Calculated properties

At the r2SCAN level, an O atom (of a hydroxyl; neighbours Ga at 1.88 Å (which has 4 O), In at 2.18 Å (6 O); H at 0.969 Å; 0.97 Å from the defect) at interstitial H (charge +1; as a hydroxyl; nearest metals Ga at 2.4 Å, In at 2.6 Å, Zn at 2.7 Å, Ga at 2.9 Å and Zn at 3.4 Å) in amorphous InGaZnO4 of low density (5.24 g/cm³) (remark: such values missed their lab check; a learned potential made the glass) shows a quadrupole coupling C_Q of ¹⁷O of -6.64 MHz and a field-gradient asymmetry η of 0.84. At the HSE06 on r2SCAN geometries level, an O atom (bonded to 1 In and 2 Ga; 3.64 Å from the defect) at interstitial H (charge -1; as a hydroxyl; nearest metals Ga at 2.5 Å, Ga at 2.5 Å, Ga at 2.5 Å, Ga at 2.6 Å and In at 2.8 Å) in amorphous indium-gallium oxide (1:2 In:Ga) (remark: such values missed their lab check; a learned potential made the glass; metals trap two of the electrons, and in HSE06 such forms are almost never as stable as charge +1; includes a lasting rearrangement of the glass) shows a quadrupole coupling C_Q of ¹⁷O of 4.45 MHz.